Computed values

We ran SevenNet-0 (machine-learned potential) on MnRu2Sb in Fm-3m and found that its formation energy is -0.2 eV/atom.
We ran PBEsol on Sc3Pt2Ga in P4/mmm and found that its elastic constant C33 is 156.2 GPa, its elastic constant C44 is 62.81 GPa, its Drude plasma energy (mean over directions) is 4.594 eV, its Drude plasma energy (in the basal plane) is 5.143 eV, its Drude plasma energy (along c) is 3.227 eV and its resistivity times mean free path, ρλ (mean over directions) is 13.21 10⁻¹⁶ Ω m².